Calculated properties

ZrO2, tetragonal, S.G. P42/nmc, 6.25% of cation sites occupied by Sn (in-plane lattice fixed to the polar phase's (111) plane at -2% biaxial strain, most stable orientation of this phase, one Zr30Sn2O64 special quasirandom structure) was studied in r2SCAN+rVV10, where its effective coordination number around Sn equals 5.5, its average length of bonds to Sn equals 2.059 angstrom, its effective coordination number around Zr equals 6.5, its average length of bonds to Zr equals 2.142 angstrom, its effective coordination number around O equals 3.2 and its average length of bonds to O equals 2.137 angstrom.